Computed values

formula  symmetry  system  method  remark  mean Fermi velocity v_F [×10⁵ m/s]
niobium carbide Nb2C  #164  relaxed using the r2SCAN functional  r2SCAN+SOC  the lattice has imaginary phonons at 295 K in one or more functionals  4.84
lithium silver germanide LiAg2Ge  #225  relaxed using the r2SCAN functional  LAK  -  11.1
YGaI  P-3m1  r2SCAN structure  r2SCAN+SOC  without dispersion, so weakly bound layers or chains may lie too far apart  2.75
niobium osmium telluride NbOsTe4  #31  r2SCAN-relaxed structure, a < b < c  DFT-PBEsol  without dispersion, so weakly bound layers or chains may lie too far apart  2.76
Y-Mg-Ag compound YMgAg  #189  relaxed using the r2SCAN functional  r2SCAN+SOC  -  4.46
C49 TiSi2  #63  r2SCAN-relaxed structure, a < c < b  DFT-r2SCAN  -  5.10
Ti-Cu compound Ti2Cu  #139  relaxed using the r2SCAN functional  DFT-r2SCAN  -  4.34
zirconium bromide ZrBr  #166  relaxed using the r2SCAN functional  DFT-HSE06  without dispersion, so weakly bound layers or chains may lie too far apart; its Fermi surface is small, so slight doping could change this greatly; it has a gap, or nearly one, in some functional, so may be no metal  1.75